Simulation summary

1. quartz (SiO2) (P3221), pair made of substitutional sulfur on the oxygen site and substitutional zirconium on the silicon site, ground-state configuration in each charge state: HSE06 hybrid DFT (remark: depends on the cell's size; not checked against measurements) relaxation volume for q = +2, EF at the VBM 12.5 Å3, charge-state +2 relaxation volume, Fermi level pinned to the conduction band edge 46.2 Å3, strain derivative of the defect formation energy, dE_f/dε, for biaxial tension in the (001) plane, q = +2, EF at the VBM -94 meV/%, strain derivative of the defect formation energy for uniaxial stress along [100] (tensile strain positive), charge state +2, EF at the VBM, minimum over defect orientations -162 meV/%, max. dE_f/dε over orientations (uniaxial stress ∥ [100], tensile ε > 0, q = +2, EF = E_VBM) 37 meV/%
2. sinoite (Si2N2O), pair made of nitrogen on the oxygen site and an oxygen vacancy, ground-state configuration in each charge state: DD-r2SCAN (remark: not checked against measurements) relaxation volume for q = +1, EF at the VBM 8.1 Å3, charge-state +1 relaxation volume, Fermi level pinned to the conduction band edge 18.3 Å3, strain derivative of the defect formation energy, dE_f/dε, for biaxial tension in the (001) plane, q = +1, EF at the VBM -151 meV/%, dE^f/dε under [100] uniaxial tension, charge state +1, EF = EV -37 meV/%